First-principles data

NbMo3S2Se6 (space group Cm), neutral S-on-Se antisite (site 2 of 6), 24-atom cell, from the pure elements by r2SCAN+D3(BJ) => formation energy -0.46 eV
rhombohedral Mg₄Au₃Bi (space group R3̄m, rhombohedral), neutral interstitial C, relative to the pure elements, supercell of 32 atoms by r²SCAN => formation energy 2.76 eV
(110)-oriented tetragonal Fe₅CoNi₄ surface (space group P4/m, tetragonal), film thickness 7.9 Å by HSE => magnetic moment 2.09 μB per atom
tetragonal Ca₂Au₄AgGa₃ (space group P4̄m2, tetragonal), neutral Ca vacancy, simulation box of 30 atoms by r²SCAN (remark: doubtful) => density of states within about 0.4 eV of the Fermi level 0.374 states/eV per atom
MoIr3 (space group P63/mmc), Ti substituting for Mo, 1 in 6 by r²SCAN => lattice constant a 5.507 Å, lattice constant c 4.397 Å, mean distance from the doped site to its 12 nearest neighbours 2.741 Å, change in volume per atom -0.140 %
tetragonal Ta₅Nb₄Ru (space group P4/mmm, tetragonal) by PET-MAD-S 1.6 (machine-learned potential) => formation energy -0.10 eV per atom
(100)-oriented monoclinic MoRuGe₄ surface (space group P2₁/m, monoclinic), film thickness 12.6 Å by r²SCAN => mean distance to the nearest neighbour 2.554 Å, distance between the film's outermost nuclei 11.62 Å, shortest distance between two atoms 2.504 Å
Cd2Zn2S3Se (space group R3m), In substituting for Cd (site 1 of 2), 1 in 8 by GGA-PBEsol => substitution energy 1.00 eV
orthorhombic Pt₆Cu₅As (space group Immm, orthorhombic) by BEEF-vdW => density of states within about 0.4 eV of the Fermi level 0.448 states/eV per atom
orthorhombic Zr₃NbC₄ (space group Cmmm, orthorhombic), neutral C vacancy (next to 1 Nb and 5 Zr), simulation box of 32 atoms by DFT-LDA => density of states within about 0.4 eV of the Fermi level 0.256 states/eV per atom
Nb2WReSe8 (space group Pmm2), neutral Re-on-Se antisite (site 4 of 4), 24-atom cell by r2SCAN+rVV10 => mean outward shift of the defect site's first shell of neighbours -0.082 Å, largest shift of a host atom 0.119 Å
(010)-oriented monoclinic Al₄GaP₃As₂ surface (space group Cm, monoclinic), film thickness 7.8 Å by TASK => electron affinity 3.75 eV
(010)-oriented monoclinic Ge₃Se₂Te surface (space group P2₁/m, monoclinic), film thickness 10.1 Å by HISS => calculated band gap 0.84 eV
(001)-oriented LuVO₃ perovskite surface, film thickness 7.7 Å by r²SCAN => magnetic moment 0.40 μB per atom
rock-salt indium(III) nitride (space group Fm3̄m, cubic), Mg substituting for In, 1 in every 16 substituted by HSE => calculated widest gap near the Fermi level 0.978 eV, calculated gap between filled and empty levels 0.000 eV; vs experiment: undoped InN (wurtzite, P63mc): band gap 0.7 eV (298 K, approximate)
hexagonal BaZnGa (space group P6₃/mmc, hexagonal), Sr substituting for Ba, 1 in every 8 substituted by r²SCAN => density of states within about 0.4 eV of the Fermi level 0.776 states/eV per atom